Calculated properties

crystal	system	functional	remark	coating thickness t (highest atom of the surface before coating to highest atom of the monolayer, H ignored) [Å]
clean TiO2 anatase (101)	ordered monolayer of the phosphonic acid C10H6F17O3P (R-PO(OH)2 → RPO3H* + H*, R = 1H,1H,2H,2H-perfluorodecyl, H* on a surface anion), grafting density 2.58 molecules/nm², 1 per simulation cell	rev-vdW-DF2	this kind of calculation missed its lab check	12.0
clean Cu(100) single-crystal surface	ordered monolayer of the phosphonic acid C18H39O3P (R-PO(OH)2 → RPO3* + H2, R = octadecyl), grafting density 5.26 molecules/nm², 2 per simulation cell	rev-vdW-DF2	this kind of calculation missed its lab check	22.7
bare monoclinic HfO2(-111)	ordered monolayer of the thiol C6H6S (R-SH → RS* + H*, R = phenyl, H* on a surface anion), 2.29 molecules per nm², 1 per cell	rev-vdW-DF2	this kind of calculation missed its lab check	3.4
bare monoclinic WO3(001)	ordered monolayer of the thiol C10H5F17S (R-SH → RS* + H*, R = 1H,1H,2H,2H-perfluorodecyl, H* on a surface anion), 3.69 molecules per nm², 2 per cell	rev-vdW-DF2	this kind of calculation missed its lab check; protons moved, so the layer isn't quite the equation's product	13.1